Calculated properties

Hf(NEtMe)4 adsorbed on fluorinated bixbyite Y2O3(111), with 3.1 bridging F per nm², coverage 0.52 per nm², intact
functional: rev-vdW-DF2//r2SCAN+rVV10
remark: not checked against measurements
E$_{ads}$ (negative for stable adsorption): -1.66 eV

a-InGaZnO (In:Ga:Zn = 3:2:1), O atom (bonded to 1 In, 1 Ga and 1 Zn; 3.78 Å from the defect) at an O vacancy with one H 3.5 Å away (charge -1; as H on metal; the missing O was bonded to 1 Ga and 3 Zn; the metals nearest to the vacant site are Zn at 1.5 Å, Ga at 1.7 Å, Zn at 2.0 Å, In at 3.3 Å and Ga at 3.5 Å)
functional: HSE06 on r2SCAN geometries
remark: such values missed their lab check; a learned potential made the glass; metals trap two of the electrons, and in HSE06 such forms are almost never as stable as charge +1
¹⁷O QCC (C_Q): 5.61 MHz

hydroxylated monoclinic HfO2(-111), with 2.3 terminal OH and 2.3 bridging OH per nm², band of the bend of OH bonded to two Hf (the 2nd highest in wavenumber of 4 such; one mode per cell) at the reacting site after the step O-H* + O-Hf(OH)3* → (O)2Hf(OH)2* + H2O (earlier: HfCl4 binds at O-H and loses Cl as HCl, then H2O replaces the grafted group's Cl with OH, releasing HCl (three times)), 1.3 nm² cell
functional: PBEsol
remark: not checked against measurements; the product may have lower forms
I$_{IR}$ per cell (E ⊥ surface): 18 km/mol

HfC (Fm-3m), Cr migration by the interstitial mechanism
functional: RPBE on r2SCAN geometries
remark: not checked against measurements
3D migration barrier: 1.36 eV
formation energy of the highest transition state for Cr migration, referenced to bulk Cr: 8.05 eV

aqueous cleavage of the Si-O bond of Si(OSiH3)2(O⁻)-OSiH3 (a cluster model of SiO2 in an alkali) by HF, 3 further explicit waters, etchant at 1 mol/L, associative path
functional: ωB97M-V/SMD//B3LYP-D4
remark: this method missed its lab check; the change with temperature is unreliable
Gibbs free energy barrier at 80 °C (largest rise from the reactants or any preceding minimum): 51.1 kJ/mol
log10 of the Eyring rate constant per bond (s⁻¹) at 80 °C and 1 M etchant: 5.3

a-InGaZnO (In:Ga:Zn = 3:1:1), Zn atom (bonded to 4 O; 2.51 Å from the defect) at interstitial H (charge -1; as a hydroxyl; nearest metals Zn at 2.3 Å, In at 2.5 Å, Zn at 2.5 Å, In at 2.7 Å and In at 3.0 Å)
functional: LAK on r2SCAN geometries
remark: such values missed their lab check; a learned potential made the glass; metals trap two of the electrons, and in HSE06 such forms are almost never as stable as charge +1
⁶⁷Zn quadrupole coupling C_Q (eQV_zz/h): -30.0 MHz

Si2Cl6 adsorbed on Si-terminated Mo3Si(110) precovered with 8.9 Si per nm², 1.35 nm² cell
functional: optB88-vdW//rev-vdW-DF2
remark: the same calculation in rev-vdW-DF2 missed its lab check on clean surfaces; it binds differently on the clean surface
adsorption energy relative to that on the clean surface (positive = destabilized): -0.04 eV

SiGe (F-43m) with Mg on 3.12% of the Ge sites (7.3×10²⁰ cm⁻³), ordered alloy, periodic array of neutral dopants, at the undoped r2SCAN lattice, no spin-orbit coupling
functional: TASK on r2SCAN geometries
remark: not checked against measurements; its carriers are neither clearly free nor bound
height of the L valley above the bottom of the conduction band in the pure host: 0.541 eV
Δ(E$_{L}$ − E$_{c}$) of the L conduction valley on doping: 0.019 eV

gas-phase reaction GeClI$_{3}$ + HI → GeI$_{4}$ + HCl
functional: ωB97X-D3(BJ)
298 K reaction entropy at 1 bar: -17.4 J/(mol K)
ΔZPE of reaction: 1.9 kJ/mol

bare anatase TiO2(101), Cl atom (bonded to Hf, and to Ti of the surface; one of 3 alike) of intact adsorbed HfCl4, coverage 0.86 per nm²
functional: r2SCAN on r2SCAN+rVV10 geometries
Bader effective charge of chlorine in the ground state: -0.61 e
Bader charge of Cl with the core hole (hole charge included): 0.05 e
increase in the adsorbate's Bader electron population with the core hole (an overestimate of the charge transfer): 0.26
range (max − min) of Cl 2p3/2 shifts over like atoms in the initial-state approximation: 0.11 eV

reaction Si2H6* → 2 SiH3* on Si-terminated C54-TiSi2(111) precovered with 5.9 I per nm², 1.36 nm² cell
functional: harmonic transition-state theory on rev-vdW-DF2
remark: this method missed its lab check on clean surfaces' barriers; the surface itself rearranges; the layer has a lower arrangement that the search missed; the saddle has no imaginary mode on a rigid slab; the layer rearranges into a higher form than its reference, and a lower one may exist
300 °C reverse rate constant per site at unit coverages, log10(k/s⁻¹): -2.7

monoclinic ZrO$_{2}$ (No. 14), silicon–silicon complex (Si$_{\mathrm{Zr}}$–Si$_{\mathrm{Zr}}$), charge -1, spin 1/2, about C1 symmetry, nucleus: Si with 6 O at 1.78 to 1.87 Å, part of the defect, 3.31 Å from the atom with the most spin
functional: HSE06
remark: this charge is never the stable one; the isotropic part lacks core polarization
weakest principal silicon-29 hyperfine coupling: -91.8 MHz
²⁹Si principal hyperfine coupling constant (intermediate in magnitude): -92.0 MHz
²⁹Si principal hyperfine coupling constant of largest magnitude: -96.7 MHz